{"formula": "S out-diffusion at the Ru(101̄0) surface", "case": "1.4 S/nm², subsurface (2.15–4.3 Å) → surface, most stable sites", "xc": "r²SCAN+rVV10 on rescaled rev-vdW-DF2 geometries", "remark": "not checked against measurements; metastable, as a structure with a displaced host atom lies lower; the saddle leads to a state with a displaced host atom; not the effective barrier, as the route passes a lower minimum that would trap the atom", "energy of the saddle point relative to the starting site, without zero-point energy [eV]": 0.11}
{"formula": "outward diffusion of H at the Si-terminated hexagonal MoSi₂(101̄1) surface", "case": "hydrogen at 1.4 atoms per nm², moving from its lowest energy minimum at depths of 2.15 to 4.3 Å to its lowest at depths up to 2.15 Å", "xc": "rev-vdW-DF2", "remark": "not checked against measurements; not the effective barrier, as the route passes a lower minimum that would trap the atom", "energy of the saddle point relative to the starting site, without zero-point energy [eV]": 0.12}
{"formula": "inward diffusion of O at the Sc-terminated ScSi(010) surface", "case": "axes c < a < b, the most weakly bound atom of an adsorbed layer of 10.3 O atoms/nm² (6 per cell), with the others left on the surface, from its most stable site up to 2.15 Å deep to that 2.15 to 4.3 Å deep", "xc": "BEEF-vdW on rescaled rev-vdW-DF2 geometries", "remark": "not checked against measurements; a whole plane shifted sideways, so it may depend on the slab's size; metastable, as a structure with another adatom moved lies lower; the saddle leads to a state with a displaced host atom; not the effective barrier, as the route passes a lower minimum that would trap the atom", "energy of the saddle point relative to the starting site, without zero-point energy [eV]": 0.80}
{"formula": "nitrogen outdiffusion at the silicon-terminated (111) surface of C54 TiSi₂", "case": "axes a < b < c, the most weakly bound atom of an adsorbed layer of 4.4 N atoms/nm² (3 per cell), with the others left on the surface, from its most stable site 2.15 to 4.3 Å deep to that up to 2.15 Å deep", "xc": "BEEF-vdW on rescaled rev-vdW-DF2 geometries", "remark": "not checked against measurements; the clean surface is partly reconstructed; a lower route may have been missed; not the effective barrier, as the route passes a lower minimum that would trap the atom", "energy of the saddle point relative to the starting site, without zero-point energy [eV]": 0.60}
{"formula": "near-surface outward diffusion of atomic F in the Si-terminated TaSi₂(101̄2) slab", "case": "adsorbed fluorine at 4.9 atoms per nm² (5 per cell), only the most loosely bound atom below the surface, moving from its most favorable site between 2.15 and 4.3 Å deep to the most favorable one at most 2.15 Å deep", "xc": "rev-vdW-DF2", "remark": "not checked against measurements; a host atom moved far off its site; a lower route may have been missed; the saddle leads to a state with a displaced host atom; not the effective barrier, as the route passes a lower minimum that would trap the atom", "energy of the saddle point relative to the starting site, without zero-point energy [eV]": 0.64}
{"formula": "outward F diffusion at the N-terminated (101̄1) surface of ε-TaN", "case": "absorbed F (up to 2.15 Å deep) to adsorbed, each in its lowest-energy site, 1.2 atoms/nm²", "xc": "rev-vdW-DF2", "remark": "not checked against measurements; metastable, as a structure with a displaced host atom lies lower; the saddle leads to a state with a displaced host atom; not the effective barrier, as the route passes a lower minimum that would trap the atom", "energy of the saddle point relative to the starting site, without zero-point energy [eV]": 0.81}
{"formula": "near-surface outward diffusion of atomic S in the Si-terminated CoSi₂(111) slab", "case": "sulfur at 2.0 atoms per nm², moving from its lowest energy minimum at depths of 2.58 to 5.16 Å to its lowest at depths up to 2.58 Å", "xc": "rev-vdW-DF2", "remark": "not checked against measurements; the thin clean slab is slightly more stable with its upper planes slid; metastable, as a structure with a displaced host atom lies over 1 eV lower; the saddle leads to a state with a displaced host atom; not the effective barrier, as the route passes a lower minimum that would trap the atom", "energy of the saddle point relative to the starting site, without zero-point energy [eV]": 0.24}